With r²SCAN, we obtain for BaLaSi2 in Cmcm, orthorhombic a mass per unit volume of 4.65 g/cc, a decomposition energy ΔEd (compound minus competing phases) of -19 meV per atom, an atomization energy per atom of 4.51 eV atom⁻¹ and a density of states at the Fermi energy of 0.20 per eV per atom.
Calculations on hexagonal perovskite Ba5Nb4O15 with r²SCAN yield an epitaxial strain on GaN(0001) at the optimal symmetry-conserving lattice match of 5.1 %, a smallest commensurate supercell area on GaN(0001) with strain ≤ 2% of 114 Å², a misfit strain ε on the GaN(0001) substrate (optimal simple match with symmetry preserved) of 5.1 % and a strain ε at the optimal simple lattice match with GaN(0001) of 5.1 %.
With r2SCAN+rVV10, we obtain for niobium monoboride (111) (Cmcm)/bismuth selenide (0001) (R-3m) a shortest distance across the interface of 2.01 angstrom and an interface dipole of -0.972 eV.
Calculations on palladium(110) (Fm-3m)/red lead (100) (Pbam) with r2SCAN+rVV10 (remark: this method failed a lab check: work of separation) yield an interface separation energy of 1.39 J m⁻².
Calculations on P21/m TaS3(10-2) on Pa-3 PdSb2(100) with r2SCAN+rVV10 yield an interface separation energy of 0.355 J m⁻², a shortest distance across the interface of 2.50 angstrom and a CPD of 0.102 eV.
Calculations on PtSeS on HfSe2 with r2SCAN+rVV10 with HSE06 band edges yield a conduction band step from HfSe2 to PtSeS of 0.168 eV.
Calculations on aluminum(100) (Fm-3m)/zinc monoantimonide (100) (Pbca) with r2SCAN+rVV10 (remark: this method failed a lab check: work of separation) yield an interface separation energy of 0.932 J m⁻².
With r2SCAN+rVV10, we obtain for TlAsS2(001) (P2_1/c)/magnesium oxide (100) (Fm-3m) an interface separation energy of 0.391 J m⁻², a shortest distance across the interface of 2.84 angstrom and an interface dipole of -0.000858 eV.
With r2SCAN+rVV10, we obtain for Fm-3m ScB12(110) on P-6m2 WC(10-10) an interface separation energy of 4.41 J m⁻², a shortest distance across the interface of 1.57 angstrom and a CPD of -0.464 eV.
With r2SCAN+rVV10, we obtain for Pnnm Ti2Se(100) on I4/mmm TiAl3(101) an interface separation energy of 2.90 J m⁻², a shortest distance across the interface of 2.39 angstrom and a CPD of -0.596 eV.
Calculations on Ta4GaSi in P4/mcc, tetragonal with r²SCAN yield a heat of formation of -0.5 eV atom⁻¹.
Calculations on monoclinic zirconium dioxide in P2_1/c, monoclinic with r²SCAN yield an energy liberated by reaction with solid Al of 0.49 eV per Al atom and a weight gain in the first step of aluminum uptake of 73.0 %.